- InGaZnO4 quenched into the amorphous state at 3 K ps⁻¹, O atom (bonded to 1 In and 3 Ga; 3.68 Å from the defect) at an O vacancy holding two H (charge +2; as one H on metal and a hydroxyl; the missing O was bonded to 3 In and 1 Zn; nearest metals In at 2.1 Å, In at 2.1 Å, In at 2.6 Å, Zn at 2.7 Å and Ga at 3.2 Å): LAK on r2SCAN geometries (remark: such values missed their lab check; a learned potential made the glass) electric quadrupole coupling constant C_Q of the O-17 nucleus -2.53 MHz